Simulation summary

With HSE06, we obtain for nitrogen on the oxygen site with added hydrogen near the interface of a-Al2O3 on a-InGaZn4O7 (6.4 Å from interface 1 on the amorphous InGaZn4O7 side) (remark: one site in one model; includes a wider rearrangement of the stack; not checked against measurements) a binding energy of H relative to interstitial H at 6.9 Å into the amorphous InGaZn4O7, positive for bound, E_F at the a-InGaZn4O7 VBM of -0.55 eV and an energy to release H to an interstitial site 6.9 Å into amorphous InGaZn4O7, Fermi level at the CBM of amorphous InGaZn4O7 of 0.26 eV.